{"formula": "α-cristobalite SiO2(101) with 4.9 single silanols per nm²", "case": "reaction O-H* + MoO2Cl2 → O-MoO2Cl* + HCl at a full inhibitor layer of (dimethylamino)trimethylsilane (bound by SiMe3(NMe2) + H* → SiC3H9* + C2H7N; 2.5 per nm²), less one molecule per cell,, 1.63 nm² cell", "xc": "r2SCAN+rVV10", "reacting H-Cl distance at the transition state [Å]": 1.41, "reacting Mo-O distance at the transition state [Å]": 1.98, "reacting O-H distance at the transition state [Å]": 1.40, "reacting Mo-Cl distance at the transition state [Å]": 2.75}